Computed values

DD-r²SCAN predicts that a pair made of aluminum incorporated on the lanthanum sublattice and an oxygen self-interstitial in hexagonal La$_2$O$_3$ [No. 164] (energetically preferred configuration in each charge state) (remark: the pair may not be bound; not checked against measurements) has a relaxation volume in charge state 0 of -4.1 Å^3, a strain derivative of the formation energy in charge state 0 under tensile biaxial strain in the (001) plane of 211 meV/%, a strain derivative of the defect formation energy for uniaxial stress along [100] (tensile strain positive), charge state 0, minimum over defect orientations of -36 meV/% and a maximum ∂E$_{form}$/∂ε over orientations, uniaxial tension along [100] with lateral relaxation, charge state 0 of 79 meV/%.
r²SCAN ΔSCF predicts that a W atom (bonded to 2 O at 2.06 to 2.43 Å and 8 W at 2.60 to 3.27 Å; in the electrode's outer plane) in a stack of W(110)/monoclinic HfO$_2$(010)/W(110) with an excess of 5.6 O atoms nm⁻² (remark: atoms' shifts narrowly missed their lab check; one small model of the interface) has a W 4f7/2 core-electron binding energy (CEBE) from the Fermi level, with one-line calibration to experiment of 31.06 eV and a W 4f BE shift vs. the electrode-interior average of -0.04 eV.
r²SCAN+rVV10 predicts that butanethiol adsorbed on amorphous HfO2 with 6.7 F per nm² (1.19 nm² cell) (remark: includes a rearrangement of the surface; one patch of a glass that a learned potential made; the slab has a lower form) has an adsorption-induced change in cell dipole moment, positive with the positive end outward of 0.40 e Å, a zero-point energy correction to the adsorption energy of 0.06 eV and a harmonic adsorption entropy at 250 °C and 1 bar of -189 J/(mol K).
B3LYP-D4/C-PCM gives the fourth transition state in the aqueous cleavage of the Si-O bond of Si(NH2)(OH)2-OSiH3 (a cluster model of silicon oxynitride) by acid hydrolysis with H3O⁺ (3 further explicit waters, etchant at 1 mol/L, associative path; at this point: Si-O breaks) an interatomic distance r(Si-O) for the bond to the departing group of 2.198 angstrom and an abs(ν$_{imag}$) of 99 cm-1.
r²SCAN on PBEsol geometries gives randomly distributed C interstitials in Al$_2$Cu [No. 140] (11.9 for every 100 atomic sites of the perfect crystal) a density of states at the Fermi level of 0.23 states/(eV atom).
LDA predicts that the AbA BcB AbA BcB AbA BcB polytype of 6-layer WS$_2$ (stacking order: bottom → top, anions: uppercase) (remark: not checked against measurements) has a lattice constant a (taken from the isolated layer and kept fixed) of 3.131 angstrom, a potential step ΔV (upper minus lower vacuum) of -81.1 mV and a 2D sheet polarization normal to the plane (positive toward the top) of -0.718 pC/m.
r²SCAN predicts that an In atom (bonded to 6 O; 3.95 Å from the defect) at interstitial H (charge -1; as H on metal; nearest metals Zn at 1.6 Å, Zn at 1.7 Å, In at 3.2 Å, In at 3.2 Å and Ga at 3.3 Å) in amorphous InGaZnO$_4$ (remark: such values missed their lab check, which had only other elements; a learned potential made the glass; usually not the lowest form at this charge; the sign means little, as η is near 1) has a ¹¹⁵In nuclear quadrupole coupling constant (C_Q) of 84 MHz and a η (EFG) of 0.99.
ωB97M-V//ωB97X-D3(BJ) gives gaseous FeMe(CO) (name: carbonyl(methyl)iron) (remark: not checked against measurements; spin-contaminated) an adiabatic electron affinity of 0.89 eV.